{"compound": "aqueous [Zr(OH)(H2O)6]³⁺", "system": "pentagonal bipyramidal, singlet", "method": "ωB97M-V/SMD//B3LYP-D4 with no outer waters", "Zr–OH Wiberg bond index": 1.22, "WBI_min(Zr–OH2)": 0.34, "WBI_max(Zr–OH₂)": 0.40}